Simulation summary

We ran PBEsol on the band of the O-H stretch of OH bonded to Hf and In (mixed with the O-H stretch of OH bonded to Hf; one mode per cell) at the reacting site after the step Hf-O-H* + InMe3 → Hf-O-InMe2* + CH4 (earlier: HfCl4 binds at O-H and loses Cl as HCl, then H2O replaces the grafted group's Cl with OH, releasing HCl (three times)) on α-cristobalite SiO$_2$(101) with a single-silanol density of 4.9 nm⁻² (1.6 nm² cell) (remark: not checked against measurements; noisy force constants; the product may have lower forms; rough, from few k-points) and found that its IR band intensity per simulation cell (sum over both field directions parallel to the surface) is 57 km/mol.